Simulation summary

Task: estimate the DFT-PBEsol result for interstitial Si in Rh2Si (Pnma) (remark: the same calculation in r2SCAN missed its lab check on diffusion in compounds).
Answer: energy barrier for migration in the a direction, Em 0.65 eV, Qa (E_f + Em), stoichiometric crystal at 300 °C 4.68 eV, Em (∥ a) from the lowest metastable minimum on the path 0.50 eV, migration energy along the b axis 0.33 eV, E_f + Em for diffusion along [010], stoichiometric crystal at 300 °C 4.36 eV and migration barrier along c 1.00 eV